DFT results

Q: What does DD-r²SCAN give for sulfur substituting for oxygen in tetragonal rutile tin(IV) oxide (net spin 0 μB at charge +2 and 1 μB at charge +1, in a metastable form at charge +2) (remark: one charge is never the lowest (negative U); a lower electronic state was found; one vibration describes it poorly; from an extrapolated curve; such barriers missed their lab check, and real ones can be far lower)?
A: The classical electron capture barrier at charge +2 from the configuration coordinate diagram is 0.09 eV, the Marcus-theory energy barrier to electron capture, initial charge +2 is 0.01 eV and the Marcus barrier for hole capture in charge state +1 is 0.13 eV.

Task: estimate the DFT (r2SCAN) result for a Ga atom (bonded to 4 O; 2.44 Å from the defect) at interstitial H (charge -1; as a hydroxyl; nearest metals Zn at 2.2 Å, Zn at 2.3 Å, Ga at 2.4 Å, Ga at 2.5 Å and Zn at 2.6 Å) in amorphous gallium-zinc oxide (1:1 Ga:Zn) (remark: such values missed their lab check; a learned potential made the glass; metals trap two of the electrons; includes a lasting rearrangement of the glass).
Answer: ⁷¹Ga NMR quadrupolar coupling parameter C_Q 22.1 MHz and electric field gradient asymmetry parameter 0.67